2-atom Co cluster on bare CoSi2(111), ending in a Si-Co-Si trilayer, lowest-energy isomer identified, without surface reaction
functional: RPBE
remark: the same calculation in r2SCAN+rVV10 missed its lab check; the flat form isn't level
binding energy per atom relative to isolated adatoms (positive = bound): -0.76 eV
energy to remove one atom from the cluster as an isolated adatom: -1.52 eV
E_form per atom (vs. bulk metal): 0.24 eV
energy released per atom on forming the adsorbed cluster from free gas-phase atoms (positive if exothermic): 4.11 eV

V_O with added N near the a-HfO2/a-SiO2 interface (model 2), d_int = 0.3 Å (in a-HfO2, from interface #1)
functional: HISS
remark: one site in one model; a lower structure may be missing; not checked against measurements
binding energy of N relative to a free N atom (positive if bound), charge state +2 before and after binding: 1.81 eV
binding energy Eb referenced to an isolated N atom, positive for a bound state, for the Fermi level at the middle of the amorphous HfO2 band gap: 3.72 eV

gallium mononitride, P–vacancy defect pair (P_N–V_N), charge +3, Cs symmetry, local vibrational mode: the 2nd highest of 3, in a phonon gap
functional: HSE06 at r2SCAN's lattice
remark: its lab check passed, but had no case like this
harmonic vibrational wavenumber: 426 1/cm

amorphous GaZnO_x (Ga/Zn = 2/1), Ga atom (neighbours O at 1.77, 1.80 and 1.83 Å; nearest metal Ga at 3.09 Å; 1.73 Å from the defect) at an O vacancy (charge +1; the missing O was bonded to 2 Ga and 1 Zn; nearest metals Ga at 1.7 Å, Ga at 1.7 Å, Zn at 2.1 Å, Zn at 3.6 Å and Zn at 3.8 Å)
functional: DFT (r2SCAN)
remark: a learned potential made the glass; this form is never the stable one in HSE06
s-projected atomic spin population (PAW sphere): 0.019 electrons
p-orbital spin population in the atom's PAW sphere: 0.044 electrons
d-orbital spin population in the atom's PAW sphere: 0.013 electrons